DFT results

According to HISS, interstitial O near the Al₂O₃/Al₀.₂₅Ga₀.₇₅N(0001) interface (5.4 Å into the Al0.25Ga0.75N from interface 2, the N face, (000-1), of Al0.25Ga0.75N against Al2O3, bonded to 2 Al + 2 Ga at charge +2, bonded to 2 Al + 1 N at charge 0) (remark: one site in one model; shallow levels aren't counted; includes a wider rearrangement of the stack; the defect moves or rebonds away from this site) has a charge state with minimum formation energy at the Al₀.₂₅Ga₀.₇₅N VBM of 2 e and a thermodynamically stable charge state at E_F = E_CBM in Al₀.₂₅Ga₀.₇₅N of 0.00 e.

According to HSE06, a nitrogen dangling bond with three Ga neighbours plus an added F atom, near the interface of Si₃N₄ grown on the polar faces of Al₀.₂₅Ga₀.₇₅N (1.0 Å from the Si₃N₄/N-face Al₀.₂₅Ga₀.₇₅N(0001̄) interface (interface 2), on the Al₀.₂₅Ga₀.₇₅N side) (remark: one site in one model; shallow levels aren't counted; a lower structure may be missing; the passivant doesn't stay bonded at the defect; the defect moves or rebonds away from this site; a nearby site is lower; a lower state of another sort isn't counted; its depth differs with its charge) has a charge state with minimum formation energy at the Al₀.₂₅Ga₀.₇₅N VBM of 0.00 e and a thermodynamically stable charge state at E_F = E_CBM in Al₀.₂₅Ga₀.₇₅N of -2 e.